First-principles data

compound	symmetry	case	functional	remark	result
Mn2Rh3Sb	P-3m1	+1.5% biaxial strain in the (0001) plane	DFT (r2SCAN)	-	volume 15 Å³/atom
TaMoCo4	P-3m1	-	PET-OMat-S (machine-learned potential)	-	elastic constant C44 87.12 GPa; Poisson's ratio (Hill average) 0.287; longitudinal speed of sound in a polycrystal 5.503 km/s; transverse speed of sound in a polycrystal 3.008 km/s; elastic Debye temperature 432.2 K
ZrSnS2Se2	P3m1	+1.2% biaxial strain in the (0001) plane	PET-MAD-S 1.6+D3(BJ) (machine-learned potential)	-	volume 25 Å³/atom
hexagonal SrAu<sub>2</sub>	No. 191	keeping the BaAu<sub>2</sub> lattice	DFT (PBEsol)	-	density of states within about 0.2 eV of the Fermi level 0.344 states/eV per atom; mean Fermi velocity 7.697 10⁵ m/s; shear modulus (Hill average) 13.05 GPa; Young's modulus (Hill average) 35.34 GPa; elastic constant C11 82.16 GPa; elastic constant C12 65.60 GPa
tetragonal Sr<sub>2</sub>Sc<sub>2</sub>O<sub>5</sub>	No. 123	uniaxial strain ε = -2% along [100]	SevenNet-0 (machine-learned potential)	-	volume 15 Å³/atom
Au8Ag3	C2/m	+3% biaxial strain in the (001) plane, other dimensions held	vdW-DF-cx	-	density of states within about 0.4 eV of the Fermi level 0.268 states/eV per atom; energy relative to the unstrained cell 31.10 meV/atom; mean in-plane stress, positive in tension 8.955 GPa
tetragonal HgCr<sub>2</sub>O<sub>4</sub> (mercury chromite)	No. 141	-	DFT (LDA)	-	magnetic moment 0.0 μB/atom
cubic YbPd<sub>2</sub>	No. 227	-	DFT (r2SCAN)	doubtful: two programs disagree under PBEsol	formation energy -0.9 eV/atom
HfNbMnFe	F-43m	-	DFT (PBEsol)	-	density of states within about 0.2 eV of the Fermi level 0.431 states/eV per atom; mean Fermi velocity 2.761 10⁵ m/s; shear modulus (Hill average) 86.36 GPa; Young's modulus (Hill average) 228.2 GPa; elastic constant C11 400.3 GPa; elastic constant C12 119.3 GPa
Ca5Au4In	P4/mmm	-	MS-B86bl	-	calculated band gap 0.0 eV
MgZnTe2O8	P2	on the lattice of MgZnW2O8	DFT (PBEsol)	without LO-TO splitting	highest zone-center phonon 778 cm-1
monoclinic Mn<sub>2</sub>TiS<sub>4</sub>	No. 8	(001)-plane biaxial strain: +0.8%	PBEsol+DMFT	-	largest lasting moment of a d shell in the paramagnet 4.354 μB; largest instantaneous moment of a d shell 4.416 μB
monoclinic Ge<sub>2</sub>ZnO<sub>3</sub>	No. 11	keeping the Sn<sub>2</sub>ZnO<sub>3</sub> lattice	DFT (LDA)	-	hole mass (harmonic mean over directions) 2.198 m_e
trigonal Sc<sub>4</sub>Sb<sub>2</sub>SiP	No. 164	-	DFT (r2SCAN)	-	density 4.462 g/cm³; mean distance to the nearest neighbour 2.767 Å; lattice constant a 3.897 Å; lattice constant c 13.65 Å; mean distance from the Si site to its 6 nearest neighbours 2.734 Å
orthorhombic Cu<sub>2</sub>MgCl<sub>4</sub>	No. 39	under 1 GPa pressure	hybrid DFT (HSE06)	-	calculated band gap 3.0 eV
hcp elemental magnesium	-	(0001)-plane biaxial strain: +3%	DFT (LDA)	-	density of states within about 0.2 eV of the Fermi level 0.396 states/eV per atom; mean Fermi velocity 10.15 10⁵ m/s